Calculated properties

compound & system & theory & remark & isotropic ¹¹B hyperfine coupling a [MHz] & axial ¹¹B hyperfine coupling b (A∥ = a + 2b) [MHz] \\
\hline
c-BN & B on the N site ($\mathrm{B_{N}}$), charge +1, spin 1/2, about Cs symmetry, nucleus: B with 3 N at 1.52 to 1.54 Å and 1 B at 1.73 Å, 1.73 Å from the atom with the most spin & r2SCAN on HSE06 geometries & the ground state is unsure; in a test radical the isotropic part was over 25% off the all-electron value & 68.6 & 23.0 \\